{"compound": "gas-phase dissociative electron attachment e⁻ + WO2Me → WO2⁻ + CH3", "method": "PBE0-D3(BJ)//ωB97X-D3(BJ)", "remark": "not checked against measurements", "thermochemical reaction threshold ΔE(0 K) [eV]": 1.34}
{"compound": "the gas-phase dissociative electron attachment e⁻ + CoF(CO)2 → CoF(CO)⁻ + CO", "method": "CCSD(T)//ωB97X-D3(BJ)", "remark": "not checked against measurements", "thermochemical reaction threshold ΔE(0 K) [eV]": -0.88}
{"compound": "gas-phase ion-pair formation e⁻ + ZrMeCl → ZrMe⁺ + Cl⁻ + e⁻", "method": "CCSD(T)//ωB97X-D3(BJ)", "remark": "not checked against measurements; a ground state's spin is unsure", "thermochemical reaction threshold ΔE(0 K) [eV]": 7.84}
{"compound": "the gas-phase dissociative ionization e⁻ + AcOMe → CH3OCO + CH3⁺ + 2 e⁻", "system": "parent molecule: methyl acetate", "method": "CCSD(T)//ωB97X-D3(BJ)", "thermochemical reaction threshold ΔE(0 K) [eV]": 13.82}
{"compound": "the gas-phase dissociative ionization e⁻ + CH2FCHF → CH2FCH + F⁺ + 2 e⁻", "system": "parent molecule: 1,2-difluoroethyl radical", "method": "PBE0-D3(BJ)//ωB97X-D3(BJ)", "remark": "not checked against measurements; a ground state's spin is unsure", "thermochemical reaction threshold ΔE(0 K) [eV]": 22.60}
{"compound": "gas-phase dissociative electron attachment e⁻ + AlMe2(hfac) → AlMe2⁻ + hfac", "system": "hfac: hexafluoroacetylacetonato", "method": "r2SCAN-D4//ωB97X-D3(BJ)", "remark": "not checked against measurements", "thermochemical reaction threshold ΔE(0 K) [eV]": 5.16}
{"compound": "the gas-phase ion-pair formation e⁻ + ReOCl2 → ReCl2⁺ + O⁻ + e⁻", "method": "CCSD(T)//ωB97X-D3(BJ)", "remark": "not checked against measurements; some of this molecule's thresholds have a large triples correction", "thermochemical reaction threshold ΔE(0 K) [eV]": 14.05}
{"compound": "gas-phase DI channel e⁻ + SnCl2(C2H4) → 2e⁻ + SnCl(C2H4)⁺ + Cl", "method": "B2GP-PLYP-D3(BJ)//ωB97X-D3(BJ)", "remark": "not checked against measurements", "thermochemical reaction threshold ΔE(0 K) [eV]": 10.45}
{"compound": "the gas-phase dissociative electron attachment e⁻ + SnCl2Br2 → SnClBr2 + Cl⁻", "method": "B2GP-PLYP-D3(BJ)//ωB97X-D3(BJ)", "remark": "not checked against measurements", "thermochemical reaction threshold ΔE(0 K) [eV]": -0.08}
{"compound": "the gas-phase dissociative ionization e⁻ + HOI → IO + H⁺ + 2 e⁻", "method": "ωB97M-V//ωB97X-D3(BJ)", "remark": "not checked against measurements", "thermochemical reaction threshold ΔE(0 K) [eV]": 17.61}
{"compound": "the gas-phase dissociative ionization e⁻ + Ta(O)Me → TaMe + O⁺ + 2 e⁻", "method": "r2SCAN-D4//ωB97X-D3(BJ)", "remark": "not checked against measurements", "thermochemical reaction threshold ΔE(0 K) [eV]": 22.08}
{"compound": "gas-phase dissociative ionization e⁻ + PhCOOH → C7H5O (SMILES O=[C]c1ccccc1) + OH⁺ + 2 e⁻", "system": "parent molecule: benzoic acid", "method": "ωB97M-V//ωB97X-D3(BJ)", "thermochemical reaction threshold ΔE(0 K) [eV]": 17.66}
{"compound": "the gas-phase dissociative electron attachment e⁻ + CF3CF2CHF2 → CHF2CFCF3 + F⁻", "system": "parent molecule: 1,1,1,2,2,3,3-heptafluoropropane", "method": "ωB97M-V//ωB97X-D3(BJ)", "remark": "not checked against measurements", "thermochemical reaction threshold ΔE(0 K) [eV]": 1.65}
{"compound": "gas-phase electron-impact dissociative ionization MoF4(OH) + e⁻ → OH⁺ + MoF4 + 2e⁻", "method": "CCSD(T)//ωB97X-D3(BJ)", "remark": "not checked against measurements; some of this molecule's thresholds have a large triples correction", "thermochemical reaction threshold ΔE(0 K) [eV]": 16.33}
{"compound": "gas-phase dissociative ionization e⁻ + ZnCl(acac) → Zn(acac) + Cl⁺ + 2 e⁻", "system": "acac: acetylacetonato", "method": "ωB97M-V//ωB97X-D3(BJ)", "remark": "not checked against measurements", "thermochemical reaction threshold ΔE(0 K) [eV]": 17.61}
{"compound": "the gas-phase dissociative electron attachment e⁻ + SiH2(NHtBu) → SiH2⁻ + NHtBu", "method": "PBE0-D3(BJ)//ωB97X-D3(BJ)", "remark": "not checked against measurements", "thermochemical reaction threshold ΔE(0 K) [eV]": 2.10}